| Formula | Space group | System | Method | Remark | Result |
|---|---|---|---|---|---|
| monoclinic ZrO₂ | P2₁/c | complex formed by fluorine replacing oxygen and germanium replacing zirconium, S = 1/2 center of charge 0 and roughly C1 symmetry, on the O site coordinated by 3 Zr at 2.09 Å on average | r2SCAN on HSE06 geometries | this charge is never the stable one | net spin on all the F atoms 0.04 electrons; net spin on all the Ge atoms 0.47 electrons; net spin on all the O atoms 0.44 electrons; net spin on all the Zr atoms 0.05 electrons |
| zircon (ZrSiO₄) | - | complex formed by fluorine replacing oxygen and lanthanum replacing zirconium, +1 charge state, S = 1/2, symmetry close to C1 | DD-PBE0 on HSE06 geometries | the defect's images may have set the spin's place | net spin on all the F atoms 0.00 electrons; net spin on all the La atoms 0.00 electrons; net spin on all the O atoms 1.03 electrons; net spin on all the Si atoms -0.01 electrons; net spin on all the Zr atoms -0.02 electrons |